Relaxed structures from a DFT study of W at the Σ3 (111)[1-10] symmetric tilt grain boundary in fcc Ir

They can include metastable forms and reference structures, such as a clean host or a free molecule. Learned potentials proposed many of the starting structures, and made any amorphous part.

A periodic cell (Ir143W), relaxed in r2SCAN with the first 12 atoms held:
144
Lattice="8.1564 -4.7091 0 8.1564 4.7091 0 0 0 26.646" pbc="T T T"
Ir 6.118 -3.532 0
Ir 8.836 -3.532 0
Ir 2.04 -1.177 0
Ir 4.758 -1.177 0
Ir 7.477 -1.177 0
Ir 10.196 -1.177 0
Ir 12.914 -1.177 0
Ir 3.399 1.177 0
Ir 6.117 1.177 0
Ir 8.836 1.177 0
Ir 11.555 1.177 0
Ir 7.477 3.532 0
Ir 3.399 -1.963 2.228
Ir 6.118 -1.962 2.228
Ir 8.838 -1.963 2.23
Ir 11.555 -1.963 2.229
Ir 2.04 0.393 2.229
Ir 4.761 0.391 2.232
Ir 7.477 0.392 2.228
Ir 10.196 0.394 2.231
Ir 12.916 0.392 2.227
Ir 15.632 0.391 2.231
Ir 6.119 2.747 2.228
Ir 8.837 2.746 2.227
Ir 4.758 -2.747 4.438
Ir 7.477 -2.747 4.435
Ir 10.195 -2.747 4.442
Ir 0.68 -0.392 4.435
Ir 3.398 -0.392 4.435
Ir 6.117 -0.392 4.437
Ir 8.837 -0.393 4.435
Ir 11.554 -0.393 4.435
Ir 14.274 -0.392 4.437
Ir 4.758 1.962 4.435
Ir 7.477 1.962 4.438
Ir 10.195 1.962 4.437
Ir 7.467 -1.172 6.641
Ir 12.926 -1.171 6.641
Ir 10.196 3.519 6.641
Ir 6.122 -3.53 6.663
Ir 8.84 -3.531 6.665
Ir 4.755 -1.176 6.663
Ir 10.197 -1.181 6.665
Ir 3.398 1.178 6.664
Ir 6.115 1.179 6.663
Ir 8.837 1.173 6.663
Ir 11.556 1.173 6.663
Ir 7.481 3.533 6.663
Ir 6.119 -1.961 8.886
Ir 8.846 -1.968 8.897
Ir 11.548 -1.968 8.897
Ir 2.04 0.402 8.897
Ir 4.763 0.389 8.884
Ir 7.476 0.391 8.886
Ir 10.197 0.396 8.884
Ir 12.917 0.39 8.887
Ir 15.631 0.389 8.884
Ir 6.118 2.748 8.886
Ir 8.839 2.746 8.887
Ir 11.554 2.745 8.886
Ir 4.759 -2.748 11.095
Ir 7.501 -2.748 11.094
W 10.198 -2.748 11.125
Ir 0.693 -0.373 11.095
Ir 3.387 -0.374 11.094
Ir 6.119 -0.394 11.093
Ir 8.849 -0.413 11.094
Ir 11.545 -0.413 11.094
Ir 14.274 -0.394 11.093
Ir 4.736 1.963 11.094
Ir 7.478 1.961 11.095
Ir 10.197 1.962 11.093
Ir 8.826 -3.54 13.314
Ir 4.761 -1.181 13.321
Ir 7.475 -1.177 13.328
Ir 10.198 -1.165 13.314
Ir 12.921 -1.176 13.329
Ir 3.412 1.169 13.313
Ir 6.122 1.176 13.321
Ir 8.837 1.177 13.322
Ir 11.558 1.177 13.321
Ir 14.274 1.176 13.322
Ir 7.479 3.529 13.321
Ir 10.197 3.526 13.329
Ir 10.197 -2.748 15.548
Ir 4.759 -2.748 15.554
Ir 7.479 -2.743 15.555
Ir 3.395 -0.396 15.555
Ir 6.116 -0.392 15.557
Ir 8.833 -0.396 15.555
Ir 11.561 -0.395 15.556
Ir 14.279 -0.392 15.556
Ir 4.76 1.967 15.555
Ir 7.478 1.961 15.554
Ir 10.197 1.957 15.556
Ir 8.842 4.312 15.556
Ir 7.478 -4.316 17.763
Ir 6.116 -1.961 17.765
Ir 8.837 -1.963 17.76
Ir 11.555 -1.963 17.76
Ir 2.039 0.393 17.76
Ir 4.756 0.393 17.762
Ir 7.475 0.393 17.765
Ir 10.196 0.391 17.763
Ir 12.916 0.393 17.765
Ir 6.119 2.748 17.765
Ir 8.837 2.745 17.765
Ir 11.555 2.745 17.765
Ir 6.118 -3.533 19.985
Ir 8.837 -3.532 19.985
Ir 2.04 -1.178 19.987
Ir 4.759 -1.178 19.985
Ir 7.478 -1.178 19.986
Ir 10.196 -1.178 19.985
Ir 12.915 -1.178 19.987
Ir 3.399 1.177 19.985
Ir 6.119 1.177 19.985
Ir 8.837 1.177 19.985
Ir 11.556 1.177 19.986
Ir 7.477 3.531 19.986
Ir 4.759 -2.748 22.209
Ir 7.478 -2.747 22.208
Ir 10.197 -2.748 22.208
Ir 0.681 -0.393 22.208
Ir 3.399 -0.393 22.208
Ir 6.118 -0.393 22.208
Ir 8.837 -0.393 22.208
Ir 11.556 -0.393 22.208
Ir 14.275 -0.393 22.208
Ir 4.759 1.962 22.208
Ir 7.478 1.962 22.209
Ir 10.197 1.962 22.208
Ir 7.477 -4.317 24.417
Ir 3.398 -1.962 24.417
Ir 6.118 -1.962 24.417
Ir 8.836 -1.962 24.418
Ir 11.555 -1.962 24.417
Ir 2.039 0.393 24.417
Ir 4.758 0.393 24.417
Ir 7.477 0.392 24.416
Ir 10.195 0.392 24.417
Ir 12.914 0.393 24.417
Ir 6.117 2.747 24.417
Ir 8.836 2.747 24.417

A periodic cell (Ir143W), relaxed in r2SCAN with the first 12 atoms held:
144
Lattice="8.1564 -4.7091 0 8.1564 4.7091 0 0 0 26.646" pbc="T T T"
Ir 6.118 -3.532 0
Ir 8.836 -3.532 0
Ir 2.04 -1.177 0
Ir 4.758 -1.177 0
Ir 7.477 -1.177 0
Ir 10.196 -1.177 0
Ir 12.914 -1.177 0
Ir 3.399 1.177 0
Ir 6.117 1.177 0
Ir 8.836 1.177 0
Ir 11.555 1.177 0
Ir 7.477 3.532 0
Ir 7.478 -4.317 2.229
Ir 3.399 -1.962 2.229
Ir 6.119 -1.963 2.229
Ir 8.837 -1.963 2.229
Ir 11.556 -1.963 2.228
Ir 2.04 0.392 2.229
Ir 4.758 0.392 2.229
Ir 7.478 0.392 2.229
Ir 10.196 0.392 2.229
Ir 12.915 0.392 2.229
Ir 6.118 2.747 2.229
Ir 8.837 2.747 2.228
Ir 4.759 -2.747 4.435
Ir 7.478 -2.748 4.438
Ir 10.196 -2.747 4.437
Ir 0.68 -0.392 4.437
Ir 3.402 -0.394 4.441
Ir 6.118 -0.393 4.435
Ir 8.837 -0.39 4.44
Ir 11.556 -0.393 4.435
Ir 14.272 -0.394 4.439
Ir 4.758 1.962 4.436
Ir 7.478 1.962 4.435
Ir 10.196 1.962 4.436
Ir 6.121 -3.533 6.659
Ir 8.837 -3.532 6.666
Ir 2.039 -1.176 6.659
Ir 4.757 -1.176 6.659
Ir 7.479 -1.179 6.66
Ir 10.195 -1.18 6.659
Ir 12.918 -1.177 6.658
Ir 3.397 1.177 6.659
Ir 6.119 1.177 6.66
Ir 8.838 1.174 6.658
Ir 11.556 1.177 6.66
Ir 7.479 3.533 6.659
Ir 7.481 -4.317 8.892
Ir 3.396 -1.962 8.886
Ir 6.107 -1.956 8.859
Ir 8.838 -1.966 8.892
Ir 11.571 -1.956 8.859
Ir 2.04 0.392 8.891
Ir 4.757 0.394 8.886
Ir 7.477 0.388 8.886
Ir 10.199 0.387 8.886
Ir 12.919 0.395 8.886
Ir 6.123 2.747 8.886
Ir 8.838 2.731 8.859
Ir 7.491 -2.755 11.122
Ir 10.185 -2.754 11.121
Ir 4.762 -2.746 11.092
Ir 0.68 -0.379 11.122
Ir 3.404 -0.395 11.092
Ir 6.119 -0.396 11.091
Ir 8.838 -0.388 11.091
Ir 11.556 -0.397 11.092
Ir 14.271 -0.396 11.091
Ir 4.756 1.963 11.092
Ir 7.481 1.963 11.092
Ir 10.194 1.963 11.092
Ir 6.125 -3.535 13.322
W 8.838 -3.533 13.322
Ir 2.041 -1.174 13.323
Ir 4.762 -1.179 13.323
Ir 7.483 -1.183 13.322
Ir 10.195 -1.182 13.322
Ir 12.916 -1.179 13.322
Ir 3.397 1.175 13.323
Ir 6.12 1.176 13.322
Ir 8.839 1.177 13.322
Ir 11.558 1.176 13.322
Ir 7.48 3.535 13.322
Ir 7.492 -2.756 15.524
Ir 10.185 -2.754 15.523
Ir 0.681 -0.38 15.523
Ir 4.763 -2.747 15.553
Ir 3.405 -0.396 15.553
Ir 6.12 -0.397 15.553
Ir 8.838 -0.389 15.553
Ir 11.557 -0.397 15.553
Ir 14.272 -0.396 15.553
Ir 4.757 1.963 15.553
Ir 7.482 1.963 15.553
Ir 10.195 1.963 15.553
Ir 7.48 -4.316 17.754
Ir 6.106 -1.955 17.787
Ir 8.838 -1.965 17.754
Ir 11.57 -1.955 17.786
Ir 2.038 0.393 17.754
Ir 4.756 0.395 17.759
Ir 7.476 0.388 17.759
Ir 10.198 0.388 17.76
Ir 12.918 0.395 17.759
Ir 6.123 2.748 17.76
Ir 8.837 2.731 17.786
Ir 11.552 2.747 17.759
Ir 6.121 -3.533 19.986
Ir 8.837 -3.532 19.979
Ir 2.039 -1.176 19.986
Ir 4.756 -1.176 19.987
Ir 7.479 -1.18 19.986
Ir 10.195 -1.18 19.987
Ir 12.918 -1.177 19.987
Ir 3.397 1.177 19.986
Ir 6.119 1.177 19.986
Ir 8.838 1.174 19.987
Ir 11.556 1.177 19.986
Ir 7.479 3.533 19.987
Ir 4.759 -2.747 22.21
Ir 7.479 -2.748 22.208
Ir 10.196 -2.748 22.208
Ir 0.681 -0.393 22.208
Ir 3.402 -0.395 22.205
Ir 6.118 -0.393 22.21
Ir 8.837 -0.39 22.206
Ir 11.556 -0.393 22.21
Ir 14.272 -0.395 22.206
Ir 4.759 1.962 22.21
Ir 7.478 1.961 22.21
Ir 10.197 1.961 22.21
Ir 7.477 -4.316 24.417
Ir 3.398 -1.962 24.417
Ir 6.118 -1.962 24.417
Ir 8.836 -1.963 24.417
Ir 11.555 -1.962 24.417
Ir 2.039 0.393 24.416
Ir 4.757 0.393 24.417
Ir 7.476 0.392 24.417
Ir 10.196 0.392 24.417
Ir 12.915 0.393 24.417
Ir 6.118 2.747 24.417
Ir 8.836 2.748 24.417

A slab (Ir143W), relaxed in r2SCAN with the first 12 atoms held:
144
Lattice="8.1564 -4.7091 0 8.1564 4.7091 0 0 0 37.32" pbc="T T F"
Ir 6.118 -3.532 19.77
Ir 8.836 -3.532 19.77
Ir 2.04 -1.178 19.77
Ir 4.759 -1.178 19.77
Ir 7.477 -1.178 19.77
Ir 10.196 -1.178 19.77
Ir 12.915 -1.178 19.77
Ir 3.399 1.177 19.77
Ir 6.118 1.177 19.77
Ir 8.837 1.177 19.77
Ir 11.556 1.177 19.77
Ir 7.477 3.531 19.77
Ir 6.131 -3.535 6.515
Ir 8.832 -3.516 6.515
Ir 4.759 -1.176 6.499
Ir 7.464 -1.189 6.516
Ir 10.195 -1.179 6.499
Ir 12.924 -1.187 6.515
Ir 3.402 1.194 6.516
Ir 6.101 1.173 6.515
Ir 8.851 1.188 6.485
Ir 11.539 1.187 6.486
Ir 7.476 3.533 6.498
Ir 10.194 3.514 6.485
W 10.195 1.963 8.601
Ir 7.476 -2.746 8.683
Ir 10.194 -2.747 8.679
Ir 3.384 -0.416 8.673
Ir 6.116 -0.391 8.68
Ir 8.849 -0.369 8.673
Ir 11.54 -0.37 8.674
Ir 14.273 -0.392 8.677
Ir 4.756 1.962 8.683
Ir 7.501 1.962 8.673
Ir 12.887 1.964 8.674
Ir 8.848 4.296 8.673
Ir 6.116 -1.961 10.877
Ir 8.837 -1.961 10.877
Ir 11.553 -1.961 10.877
Ir 2.039 0.392 10.881
Ir 4.758 0.391 10.877
Ir 7.477 0.393 10.88
Ir 10.195 0.404 10.874
Ir 12.914 0.393 10.88
Ir 15.632 0.392 10.877
Ir 6.118 2.748 10.877
Ir 8.846 2.741 10.873
Ir 11.545 2.742 10.874
Ir 6.116 -3.531 13.106
Ir 8.837 -3.534 13.107
Ir 4.769 -1.172 13.128
Ir 7.479 -1.176 13.107
Ir 10.196 -1.19 13.128
Ir 12.913 -1.176 13.106
Ir 3.398 1.175 13.107
Ir 6.12 1.178 13.107
Ir 8.839 1.178 13.105
Ir 11.553 1.178 13.106
Ir 7.467 3.537 13.127
Ir 10.196 3.529 13.105
Ir 4.756 -2.747 15.336
Ir 7.476 -2.747 15.333
Ir 10.195 -2.745 15.331
Ir 0.68 -0.392 15.336
Ir 3.397 -0.393 15.336
Ir 6.116 -0.393 15.331
Ir 8.835 -0.391 15.336
Ir 11.554 -0.391 15.336
Ir 14.274 -0.393 15.331
Ir 4.757 1.963 15.333
Ir 7.477 1.962 15.336
Ir 10.195 1.962 15.328
Ir 7.475 -4.316 17.544
Ir 3.398 -1.962 17.543
Ir 6.118 -1.961 17.544
Ir 8.836 -1.963 17.543
Ir 11.555 -1.963 17.544
Ir 2.039 0.395 17.54
Ir 4.759 0.393 17.543
Ir 7.474 0.391 17.54
Ir 10.195 0.393 17.543
Ir 12.916 0.391 17.54
Ir 6.116 2.748 17.543
Ir 8.836 2.747 17.543
Ir 7.475 -4.316 22.001
Ir 3.397 -1.961 22.002
Ir 6.115 -1.961 22.001
Ir 8.834 -1.961 22.001
Ir 11.553 -1.961 22.001
Ir 2.037 0.393 22.001
Ir 4.756 0.393 22.001
Ir 7.475 0.394 22.001
Ir 10.194 0.393 22.002
Ir 12.912 0.394 22.001
Ir 6.116 2.748 22.001
Ir 8.834 2.748 22.001
Ir 4.756 -2.746 24.21
Ir 7.475 -2.746 24.21
Ir 10.194 -2.746 24.21
Ir 0.678 -0.392 24.21
Ir 3.397 -0.392 24.21
Ir 6.116 -0.391 24.21
Ir 8.835 -0.392 24.21
Ir 11.553 -0.392 24.21
Ir 14.272 -0.391 24.21
Ir 4.757 1.963 24.21
Ir 7.475 1.963 24.21
Ir 10.194 1.963 24.21
Ir 6.118 -3.532 26.441
Ir 8.836 -3.532 26.441
Ir 2.039 -1.177 26.441
Ir 4.758 -1.177 26.441
Ir 7.477 -1.177 26.441
Ir 10.196 -1.177 26.441
Ir 12.915 -1.177 26.441
Ir 3.399 1.177 26.441
Ir 6.118 1.177 26.441
Ir 8.836 1.177 26.441
Ir 11.555 1.177 26.441
Ir 7.477 3.532 26.441
Ir 7.476 -4.316 28.647
Ir 3.398 -1.961 28.647
Ir 6.116 -1.961 28.647
Ir 8.835 -1.961 28.647
Ir 11.554 -1.961 28.647
Ir 2.038 0.393 28.647
Ir 4.757 0.393 28.647
Ir 7.476 0.393 28.647
Ir 10.195 0.393 28.647
Ir 12.913 0.393 28.647
Ir 6.116 2.748 28.647
Ir 8.835 2.748 28.647
Ir 4.757 -2.746 30.817
Ir 7.476 -2.746 30.817
Ir 10.195 -2.747 30.817
Ir 0.679 -0.392 30.817
Ir 3.398 -0.392 30.817
Ir 6.117 -0.392 30.817
Ir 8.836 -0.392 30.817
Ir 11.554 -0.392 30.817
Ir 14.273 -0.392 30.817
Ir 4.757 1.963 30.817
Ir 7.476 1.963 30.817
Ir 10.195 1.963 30.817
